Calculated properties

Task: estimate the rev-vdW-DF2 result for gaseous Mn(CO)5Br (from the crystal with space group Pnma, 4 formula units per primitive cell).
Answer: dipole moment 2.33 D, lowest harmonic frequency 54 cm-1, d_avg(Mn–Br) 2.516 Å and d_avg(Mn–C) 1.842 Å

Q: What does HSE06 on r2SCAN geometries give for Na_i at the (10-10) IDB* in AlN (P63mc, hexagonal) (charge +1) (remark: not checked against measurements)?
A: The minimum segregation energy over the fault sites (E_seg < 0 when bound) is -1.245 eV.

Task: estimate the r2SCAN+rVV10 result for the reaction Cl* + H* → HCl(g) (recombinative desorption) at an adatom and the nearest rest atom (Si-Cl and Ge-H) on otherwise clean Si(111)-2x2 adatom structure (1.54 nm² cell).
Answer: TS distance between the Cl and H atoms that become bonded 1.51 Å, TS bond length of the Ge–H bond that is cleaved 1.88 Å, TS bond length of the Si–Cl bond that is cleaved 2.84 Å and lower bound on the imaginary mode frequency at the first-order saddle point 269 cm-1

Task: estimate the r2SCAN+rVV10 result for a free-standing (001) film of 6 cation layers cut from monoclinic (P21/c) HfO2 (at -3% biaxial strain, bare) (remark: not checked against measurements).
Answer: layer-averaged bond length for cation layer 1 (layer 1 outermost, both faces averaged) 2.033 Å, layer-averaged bond length for cation layer 2 (layer 1 outermost, both faces averaged) 2.087 Å and layer-averaged bond length for cation layer 3 (layer 1 outermost, both faces averaged) 2.095 Å

Q: What does DFT-r2SCAN give for a free-standing 1.07 nm thick (0001) film of Ru (P63/mmc) (5 atomic layers, with 7.9 Cl atoms/nm² adsorbed in an ordered layer on the top face)?
A: The separation of atomic planes 1 and 2 from the top after relaxation is 2.056 Å, the separation of atomic planes 2 and 3 from the top after relaxation is 2.158 Å and the separation of atomic planes 3 and 4 from the top after relaxation is 2.148 Å.

Task: estimate the r2SCAN+rVV10//rev-vdW-DF2 result for MoF5(a) + SiH3(a) → MoF4(a) + SiH3F(a) on a Mo(110) surface (remark: this method puts whole depositions too far uphill).
Answer: ΔE of reaction with adsorbates at infinite separation -0.77 eV

Task: estimate the HSE06 (partly with r2SCAN force constants) + T-matrix and Boltzmann transport result for a substitutional selenium impurity at the carbon site (SeC) in 4H-SiC (4H polytype, hexagonal (h) C site, charge +2, no free-carrier scattering, 1e20 defects/cm³, 300 K, relaxation-time approximation) (remark: the same calculation in r2SCAN missed its lab check on dopants that give free carriers; the defect's scattering is probably a little low).
Answer: frequency at which the cumulative κL reaches 50% of its total 2.6 THz and Λph at 50% cumulative κph 1700 nm

Task: estimate the r2SCAN+rVV10//rev-vdW-DF2 result for the reaction Rh(acac)(cod)(g) + 3/4 CH3CH2OH(g) → Rh(s) + 7/4 CH2CO(g) + 5 C2H4(g) + CO(g) (acac: acetylacetonate, cod: 1,5-cyclooctadiene) (remark: this method missed its lab check, putting depositions too far uphill).
Answer: reaction energy (electronic) 7.12 eV, reaction free energy at 200 °C with each gas at 1 bar 1.48 eV, reaction free energy at 300 °C with each gas at 1 bar 0.44 eV and reaction free energy at 400 °C with each gas at 1 bar -0.59 eV

Task: estimate the r2SCAN+rVV10 result for tetragonal P42/nmc Hf0.5Zr0.5O2 with Er substituting 6.25% of the cation sites and charge-compensating vacancies on 1.56% of the O sites (clamped to the polar phase's (001) plane at -2% biaxial strain, in its own lowest orientation, one quasi-random Hf15Zr15Er2O63 cell).
Answer: Bader charge of Er (average) 2.23 e, Bader charge of Hf (average) 2.73 e, Bader charge of Zr (average) 2.70 e and Bader charge of O (average) -1.36 e

Task: estimate the RPBE//rev-vdW-DF2 result for MoCl3 surface species on an MoSi2(112) slab (tetragonal, Si-terminated) (remark: the same calculation in rev-vdW-DF2 missed its lab check; some starts fell apart, so it may be short-lived).
Answer: Ead (negative = bound) -3.46 eV and E_form (ref. Mo(s), HCl(g), H2(g)) -2.89 eV

Task: estimate the r2SCAN on r2SCAN+rVV10 geometries result for one Cl2 molecule in vitreous SiO2 (at one cell's bottleneck, in a ring of 9 Si and 9 O atoms, centred 2.46 Å from the nearest atom of the undisturbed glass, closest contact Cl to O 2.85 Å) (remark: not checked against measurements; a learned potential made the glass).
Answer: permeation barrier (highest point on the lowest-barrier path through the glass, relative to the free gas) 0.59 eV and percolation barrier for diffusion through the glass, measured from the deepest site 0.84 eV

Task: estimate the r2SCAN+rVV10 result for the surface of amorphous InGaZnO4, initially clean, with HF adsorbed at an areal density of 12.0 nm⁻² (1.16 nm² cell) (remark: a rebuilt layer, which a real surface needn't reach; from a provisional projection; one patch of a glass that a learned potential made).
Answer: mean ICOHP for H-O pairs where the added H binds to 1 O -9.19 eV and mean ICOBI per H–O bond, added H with 1 O neighbours 0.73

Q: What does scalar-relativistic Hartree-Fock give for the scandium–mercury neutral-atom pair in isolation (lowest electronic state found, head-on collision, by centre-of-mass energy) (remark: not checked against measurements)?
A: The closest-approach distance at 1 eV is 2.664 Å, the closest-approach distance at 3 eV is 2.212 Å, the closest-approach distance at 10 eV is 1.808 Å, the closest-approach distance at 30 eV is 1.466 Å, the closest-approach distance at 100 eV is 1.136 Å and the closest-approach distance at 300 eV is 0.879 Å.

Task: estimate the r2SCAN+rVV10 on rev-vdW-DF2 geometries result for an ordered monolayer of the carboxylic acid C3H6O2 (R-COOH → RCOO* + ½ H2, R = ethyl) on bare Co(0001) substrate (3.81 molecules per nm², 1 per cell) (remark: not checked against measurements; uncertain by about 0.2 μB).
Answer: adsorbate-induced shift in the spin moment of the FM slab 0.4 μB per molecule

Q: What does HSE06 ΔSCF on r2SCAN+rVV10 geometries give for the pristine Cu2O (111) facet (remark: its lab check passed, but had no case like this; another termination may be more stable; the surface is metastable, as it has a lower form; its calibration, in a metal, may not carry over)?
A: The interior Cu 2p3/2 BE (depth ≈ 4 Å, vs. E_vac, one-point calibration to experiment) is 937.46 eV.

Task: estimate the DFT-HSE06 result for interstitial H in amorphous In-Zn-O with an In/Zn atomic ratio of 1/2 (mean over 6 sites with 1 In + 2 Zn around the site, Fermi level at the conduction band minimum, against ½H2) (remark: a learned potential made the glass; not checked against measurements; some of its traps are shallow in r2SCAN, and may ionise in a larger cell).
Answer: E_f (q = -1, hydride only at q = -1) 1.30 eV